Computed values

HfTaMn<sub>2</sub> (P4/mmm) / r2SCAN meta-GGA / density of states within about 0.4 eV of the Fermi level 0.739 states/eV per atom / spin polarisation near the Fermi level -50.09 % / largest spin moment on one atom 0.515 μB
Ti<sub>2</sub>W<sub>2</sub>Co<sub>2</sub>CuAg (Pm), superlattice period 1 + 1 / r2SCAN meta-GGA / density of states within about 0.4 eV of the Fermi level 0.731 states/eV per atom / shear modulus (Hill average) 60.54 GPa / Young's modulus (Hill average) 164.2 GPa / highest zone-centre vibration of the computed cell 319.9 cm⁻¹ / Poisson's ratio (Hill average) 0.356 / longitudinal speed of sound in a polycrystal 4.942 km/s
HfV<sub>3</sub> (P4/nmm) / MN15-L / density of states within about 0.4 eV of the Fermi level 1.415 states/eV per atom
HfCoB<sub>3</sub> (Cmcm) / rVV10 / density of states within about 0.4 eV of the Fermi level 0.248 states/eV per atom
Hf<sub>2</sub>CoIrNi<sub>2</sub>Si<sub>6</sub> (R3m), superlattice period 1 + 1 / DFT (PBEsol) / density of states within about 0.4 eV of the Fermi level 0.347 states/eV per atom
CuIrAl<sub>4</sub> (P4/mmm), superlattice period 1 + 1 / BEEF-vdW / density of states within about 0.4 eV of the Fermi level 0.427 states/eV per atom
NbMoAs<sub>4</sub> (P2/m), superlattice period 1 + 1 / rVV10 / density of states within about 0.4 eV of the Fermi level 0.373 states/eV per atom
Ba<sub>2</sub>Ag<sub>4</sub>Zn<sub>2</sub>SiGe (Pmn2<sub>1</sub>), superlattice period 2 + 2 / HSEsol / density of states within about 0.4 eV of the Fermi level 0.286 states/eV per atom
ZrTiIr<sub>4</sub>Cu<sub>2</sub> (P4/mmm), superlattice period 2 + 2 / DFT (PBEsol) (remark: doubtful: the average over energy may be far from the value at the Fermi level itself, and can even change the other way) / density of states within about 0.4 eV of the Fermi level 0.714 states/eV per atom
BaSrCuO<sub>3</sub> (Pmmn), superlattice period 2 + 2 / r2SCAN meta-GGA / density of states within about 0.4 eV of the Fermi level 0.128 states/eV per atom / spin polarisation near the Fermi level 16.32 %
NbWS<sub>4</sub> (R-3m), superlattice period 1 + 1 / DFT-LDA / density of states within about 0.4 eV of the Fermi level 0.454 states/eV per atom
TiCo<sub>2</sub>Cu (P4/mmm) / r2SCAN meta-GGA (remark: doubtful) / density of states within about 0.4 eV of the Fermi level 0.480 states/eV per atom / spin polarisation near the Fermi level -60.78 % / shear modulus (Hill average) 103.8 GPa / Young's modulus (Hill average) 262.9 GPa / elastic constant C11 303.8 GPa / elastic constant C12 114.7 GPa
ZrNb<sub>2</sub>MoS<sub>8</sub> (Cm) / rev-vdW-DF2 / density of states within about 0.4 eV of the Fermi level 0.564 states/eV per atom
Y2PtAl (Amm2) / r2SCAN+rVV10 / density of states within about 0.4 eV of the Fermi level 0.851 states/eV per atom
CsCl-type MnRh / DFT-LDA / density of states within about 0.4 eV of the Fermi level 0.884 states/eV per atom / spin polarisation near the Fermi level 53.88 % / largest spin moment on one atom 3.259 μB; vs measured: MnRh (tetragonal CuAu (L1_0) type, P4/mmm): ordered moment 2.3 μB (for Mn, 77 K, neutron diffraction)
La<sub>2</sub>Au<sub>8</sub>InAg (P-4m2), superlattice period 1 + 1 / WC / density of states within about 0.4 eV of the Fermi level 0.441 states/eV per atom
CrHfTaC<sub>3</sub> (Imm2) / r2SCAN meta-GGA / density of states within about 0.4 eV of the Fermi level 0.269 states/eV per atom / spin polarisation near the Fermi level 37.71 % / largest spin moment on one atom 2.473 μB
Y<sub>3</sub>HfO (Pm-3m) / BEEF-vdW / density of states within about 0.4 eV of the Fermi level 1.084 states/eV per atom
W<sub>3</sub>Pb (Pm-3n) / optPBE-vdW / density of states within about 0.4 eV of the Fermi level 0.618 states/eV per atom
Os<sub>4</sub>Ga (I4/m) / DFT (PBEsol) / density of states within about 0.4 eV of the Fermi level 0.953 states/eV per atom
LiIr<sub>2</sub>Si (Fm-3m) / rMS-RPBEl / density of states within about 0.4 eV of the Fermi level 0.321 states/eV per atom
LiIr2Sn2 (Pmmn) / revTPSS / density of states within about 0.4 eV of the Fermi level 0.405 states/eV per atom
TaMnO2F4 (P4/mmm), 2 + 2 superlattice / DFT (PBEsol) (remark: not the ground state) / density of states within about 0.4 eV of the Fermi level 0.248 states/eV per atom / spin polarisation near the Fermi level 66.27 % / largest spin moment on one atom 3.319 μB
Ba<sub>2</sub>Au<sub>3</sub>Al<sub>4</sub>As (P-4m2) / TM / density of states within about 0.4 eV of the Fermi level 0.521 states/eV per atom